First-principles data

At the r2SCAN molecular dynamics level, one impact of a neutral 25 eV He atom on clean W(100) surface (normal incidence, impact parameters 0.81 Å to top-layer W and 1.67 Å to W at depth 1.5 Å, slab at 0 K, depth measured from the topmost host atom, positive inward) (remark: one trajectory, not a mean) shows a distance from the projectile to the nearest atom at 48 fs of 3.83 Å.
At the r2SCAN ΔSCF on r2SCAN+rVV10 geometries level, an F atom (in F6Mo; bonded to Mo; one of 2 alike) of reacted MoF6 (turned into F6MoO (with O from the slab, on Al)) on a-Al2O3 (7.2 F/nm²) (areal coverage of 0.90 per square nanometer) (remark: its lab check passed, but had no case like this; one small patch, and a learned potential made the glass; the surface is metastable, as it has a lower form; other products may be lower; less sure, as electrons probably drifted into a level that the hole pulls down) shows a F 1s binding energy (referenced to the vacuum level of the adsorbate-free surface, calibrated to one measured line) of 692.10 eV.
At the DD-PBE0 level, oxygen vacancy in amorphous mixed In–Zn oxide, metal ratio In:Zn = 5:1 (EF at CBM, ½O2 as reference state, 174-atom structure no. 3) (remark: a learned potential made the glass; not checked against measurements; corrected for the glass's own relaxation) shows a minimum formation energy among the sites for charge +2 of 1.45 eV and a minimum formation energy among the sites for charge 0 of 2.18 eV.
At the HISS level, vanadium (V, which isn't a vacancy) on Ga's site in zinc-blende GaAs (space group F-43m) (net spin 2 μB at charge 0 and 3 μB at charge -1) (remark: from an extrapolated curve; such barriers missed their lab check, and real ones can be far lower) shows a classical barrier for electron capture at charge state 0 (configuration-coordinate diagram) of 0.26 eV and a classical barrier to hole trapping by the defect in charge state -1, from configuration-coordinate curves of 1.13 eV.
According to HSE06 on r2SCAN+rVV10 geometries, an M-phase (P21/c) HfO2 (111) film with 3 layers of metal ions and vacuum on both sides (clean surface) (remark: not checked against measurements) has a surface energy γ (mean of both faces) of 1.3 J/m2, a relative energy with the bulk monoclinic (P21/c) phase set to zero of 672.4 meV per cation and a magnitude of the vacuum-level step across the film of 0.00 eV.
According to r2SCAN+rVV10, Hf0.5Zr0.5O2 in the antipolar Pbca phase with Y substituting on 6.25% of cation sites and O-site vacancies on 1.56% (compensating) plus 1.56% (uncompensated) of O sites (stress-free, Hf15Zr15Y2O62 SQS supercell, one configuration) has a mean qB(Y) of 2.19 e, a mean qB(Hf) of 2.71 e, a mean qB(Zr) of 2.62 e and a mean qB(O) of -1.36 e.
According to HSE06 on r2SCAN+rVV10 geometries, Hf0.5Zr0.5O2 in the polar orthorhombic phase (space group Pca2_1, No. 29) with uncompensated V_O on 3.12% of O sites ((001) epitaxial film, +2% biaxial strain, alloy modeled by one Hf16Zr16O62 SQS) (remark: not checked against measurements) has a theoretical band-gap energy (counting any defect levels) of 2.3 eV.
According to LAK on r2SCAN geometries, an O atom (bonded to 3 In at 2.03 to 2.12 Å) in amorphous In-Ga-Zn oxide (In:Ga:Zn = 2:1:1) (defect-free, quenched sample 6) (remark: such values missed their lab check; a learned potential made the glass) has a C_Q(¹⁷O) of 3.75 MHz.
At the harmonic transition-state theory on rev-vdW-DF2 level, the elementary step CH3NH2* + * → CH3* + NH2* on Ru(10-11) (remark: this method missed its lab check on barriers) shows a log10 of the rate constant of the forward reaction in s⁻¹ at 200 °C of -3.4, a log10 of the rate constant of the forward reaction in s⁻¹ at 300 °C of -0.5, a log10 of the rate constant of the forward reaction in s⁻¹ at 400 °C of 1.5, a common logarithm of the rate constant of the back reaction in s⁻¹ per site, at 300 °C and unit coverages of -8.4 and a log10 of the reactive sticking coefficient at 300 °C of -5.1.
At the r2SCAN-D4//ωB97X-D3(BJ) level, the gas-phase dissociative ionization e⁻ + SnCpMe3 → SnMe3 + Cp⁺ + 2 e⁻ (remark: not checked against measurements) shows a 0 K thermochemical threshold energy of 10.46 eV.
At the HSE06-D3(BJ)//r2SCAN+rVV10 level, the reaction SiHCl3 → SiHCl2* + Cl* (opening one of the surface's Si-Ge bonds) on chlorine-passivated Si0.5Ge0.5(100)-(2×1) surface with a single Cl on every dimer atom (1.22 nm² surface unit cell) (remark: r2SCAN+rVV10 missed its lab check on barriers; a lower path may exist; one random arrangement of the alloy) shows a reaction barrier from the adsorbed state of 2.67 eV and a transition-state level, with the zero of energy at the separated reactants of 2.31 eV.
According to r2SCAN ΔSCF, Rh on Hf's site in HfZrO4 (space group Pc) (polar orthorhombic phase, Hf and Zr in alternate (001) planes, charge -3, atom: Zr with 7 O at 2.07 to 2.32 Å and 1 Rh at 2.74 Å, 2.7 Å from the defect) (remark: such values missed their lab check, which had only other elements) has a Zr 3d core-level shift (CLS) referenced to the ideal bulk crystal of -0.88 eV, a Zr 3d BE shift due to initial-state effects, relative to the perfect lattice of -0.58 eV and a final-state contribution to the Zr 3d core-level shift relative to the perfect crystal of -0.30 eV.
At the LAK on r2SCAN geometries level, an O atom (bonded to 1 In, 1 Ga and 1 Zn; 3.18 Å from the defect) at an O vacancy holding two H (charge 0; as two H on metals; the missing O was bonded to 2 In and 1 Ga; nearest metals Ga at 1.9 Å, In at 2.3 Å, In at 2.3 Å, In at 3.5 Å and Zn at 4.0 Å) in amorphous InGaZnO4 with a low mass density of 4.75 g cm⁻³ (remark: such values missed their lab check; a learned potential made the glass; the sign means little, as η is near 1) shows a C_Q(¹⁷O) of -3.89 MHz.
According to transition-state theory on HSE06-D3(BJ)//r2SCAN+rVV10, RuO4 adsorbed on a full inhibitor layer of acetic acid (bound by AcOH + OH* → C2H3O2* + H2O; 3.4 per nm²) on amorphous SiO2 with 4.1 OH per nm² (1.45 nm² cell, gas at 10 Pa) (remark: not checked against measurements; one patch of a glass that a learned potential made; the slab has a lower form; with estimated vibrations) has a log10(equilibrium coverage) of the molecularly adsorbed species at 250 °C, as a fraction of sites and with reactions neglected of -6.6.
According to PBEsol ΔSCF on r2SCAN+rVV10 geometries, a Si atom (bonded to 3 Cl and Si; one of 2 alike) of intact adsorbed Si2Cl6 on p(2×2)-O/Ir(111) (0.25 ML, fcc hollow) (areal coverage of 0.98 per square nanometer) (remark: not checked against measurements; at best metastable, as a reacted form is lower) has a ΔBE(Si 2p3/2) vs. Si bonded to 3 Cl and Si in Si2Cl6(g) after adding Φ of the adsorbate-free surface of -0.96 eV.
At the ωB97M-V//ωB97X-D3(BJ) level, the HfO⁺ + OH dissociation channel of isolated HfO(OH)⁺ (remark: not checked against measurements) shows a ΔE of dissociation at 0 K of 5.36 eV.
At the scalar-relativistic LDA level, a free pair of neutral phosphorus and calcium atoms (lowest-energy electronic solution found, vs. two non-interacting atoms) (remark: not checked against measurements) shows an interaction potential at an internuclear distance of 1.6 Å of 4.973 eV, an interaction potential at an internuclear distance of 1.8 Å of 0.925 eV, an interaction potential at an internuclear distance of 2 Å of -1.007 eV and an interaction potential at an internuclear distance of 2.2 Å of -1.793 eV.
According to harmonic transition-state theory on optB88-vdW//rev-vdW-DF2, CHCHCHCHCH* formation from adsorbed cyclopentadienyl on Mo(110) (remark: the same calculation in rev-vdW-DF2 missed its lab check on barriers) has a log10 of the rate constant of the forward reaction in s⁻¹ at 200 °C of 6.4, a log10 of the rate constant of the forward reaction in s⁻¹ at 300 °C of 7.6, a log10 of the rate constant of the forward reaction in s⁻¹ at 400 °C of 8.3 and a 300 °C reverse rate constant, log10(k/s⁻¹) of 2.7.
At the rev-vdW-DF2 level, TaCp(CO)2 adsorbed on Si-terminated TaSi2(10-12) (remark: the surface itself rearranges) shows a q_ads (Bader) of -0.84 e, an adsorption-induced work function change at a coverage of one adsorbate per 2.04 nm² of -0.40 eV and a highest-frequency harmonic mode of the adsorbate of 3159 cm-1.
According to r2SCAN+rVV10//rev-vdW-DF2, Ir(C2H4)2Cp adsorbed on Al/Ir-terminated IrAl(110) (remark: the same calculation in rev-vdW-DF2 missed its lab check on binding energies) has a ΔG of adsorption at 200 °C and a pressure of 10 Pa, harmonic adsorbate model of 0.52 eV, a ΔG of adsorption at 300 °C and a pressure of 10 Pa, harmonic adsorbate model of 0.79 eV and a ΔG of adsorption at 400 °C and a pressure of 10 Pa, harmonic adsorbate model of 1.06 eV.
According to HSE, an O vacancy with added 2 F near the interface of amorphous HfO2 on amorphous InGa3Zn2O8 (2.0 Å into the amorphous HfO2 from interface 1) (remark: one site in one model; includes a wider rearrangement of the stack; a lower structure may be missing; not checked against measurements) has an Eb relative to 2 free F atoms (positive if bound), at fixed charge q = +2 of 5.31 eV, a binding energy against dissociation into 2 free F atoms (positive = bound), at EF = EV of amorphous InGa3Zn2O8 of 5.31 eV, a binding energy of 2 F relative to free atoms (positive = bound), with the Fermi level at midgap of amorphous InGa3Zn2O8 of 5.31 eV and a total detachment energy of 2 F to free atoms, Fermi level at the conduction band edge of amorphous InGa3Zn2O8 of 7.54 eV.
According to r²SCAN, an O atom (bonded to 1 In, 1 Ga and 1 Zn; 2.66 Å from the defect) at interstitial H (charge -1; as a hydroxyl; nearest metals Ga at 2.5 Å, Ga at 2.6 Å, Zn at 2.7 Å, Zn at 2.7 Å and Zn at 3.0 Å) in amorphous In-Ga-Zn-O (In:Ga:Zn = 2:1:2) (remark: such values missed their lab check; a learned potential made the glass; it may ionize in a larger cell; metals trap two of the electrons, and in HSE06 such forms are almost never as stable as charge +1; includes a lasting rearrangement of the glass) has a C_Q(¹⁷O) of 4.48 MHz and an EFG asymmetry parameter η of 0.24.
According to rev-vdW-DF2//r2SCAN+rVV10, the etch reaction FeCl2(s) + H2(g) → FeHCl(g) + HCl(g) of FeCl2(s) (space group C2/m) (remark: only r2SCAN+rVV10 has a lab check's verdict) has an overall ΔE per removed atom of 3.62 eV.
According to HSE, H interstitial in amorphous In-Ga-Zn-O (In:Ga:Zn = 2:2:1) (sample average) (remark: a learned potential made the glass; not checked against measurements; the RPA puts such levels lower in energy) has a charge transition level ε(+1/-1) below the CBM using the lowest-energy site of each charge state (-1 state restricted to the hydride) of -0.83 eV.
According to a collision-limit estimate on r2SCAN-D4//PBE0-D3(BJ), the gas-phase reaction Si(SiMe3)F3 → SiF3 + SiMe3 (remark: not checked against measurements) has a log10 of an upper bound on the high-pressure rate constant in s⁻¹ at 200 °C of -17.9, a log10 of an upper bound on the high-pressure rate constant in s⁻¹ at 300 °C of -11.4 and a log10 of an upper bound on the high-pressure rate constant in s⁻¹ at 400 °C of -6.8.
According to r2SCAN+rVV10//rev-vdW-DF2, the step c-[C(CH2CH3)(SiCl3)CHCHCHCH](ad) → c-[C(CH2CH3)(SiCl2)CHCHCHCH](ad) + Cl(ad) on the Si-terminated (011) facet of IrSi (b < a < c) (remark: the same calculation in rev-vdW-DF2 missed its lab check) has an activation energy from the adsorbed reactant of 2.11 eV and an apparent activation barrier, referenced to the gas-phase reactant of -0.11 eV.
At the ωB97M-V//ωB97X-D3(BJ) level, gaseous NbS⁻ (anion of: niobium monosulfide) (remark: a ground state's spin is unsure; spin-contaminated) shows a 2S+1 (ground state) of 3.
According to B2GP-PLYP-D3(BJ)//ωB97X-D3(BJ), the gas-phase dissociation Mo(EtCp)H2 → MoH2 + EtCp (remark: not checked against measurements) has a bond dissociation energy D_0 of 3.67 eV.
At the r2SCAN+rVV10 level, the reaction ethanedithiol → C2H5S2* + H* (by S-H scission, on the surface's metal atoms; ethanedithiol = 1,2-ethanedithiol) on pristine (100) surface of TiN (1.16 nm² surface unit cell) (remark: not checked against measurements) shows an adsorbed-product state energy with respect to the isolated reactants of -1.70 eV.
At the RPBE-D3//r2SCAN+rVV10 level, MoCl5 adsorbed on bare Si(100), with buckled dimers (p(2×2)) (coverage 0.85 per nm², intact) (remark: the same calculation in r2SCAN+rVV10 missed its lab check; at best metastable, as a reacted form is lower in r2SCAN+rVV10) shows a binding energy to the surface (negative if bound) of -3.65 eV.
According to harmonic transition-state theory on RPBE//rev-vdW-DF2, SiFI* dissociation to SiI* and F* on C54-phase TiSi2(131) with mixed Si/Ti termination (indexed with a < b < c) (remark: the surface itself rearranges) has a common logarithm of the rate constant of the back reaction in s⁻¹ per site, at 300 °C and unit coverages of 12.1.
At the optB88-vdW//rev-vdW-DF2 level, the decomposition of adsorbed Mo(HF)NF2 to adsorbed MoNF2 and HF over the Mo/N-terminated (001) surface of β-Mo2N (remark: the same calculation in rev-vdW-DF2 missed its lab check) shows an activation energy from the adsorbed reactant of 0.28 eV.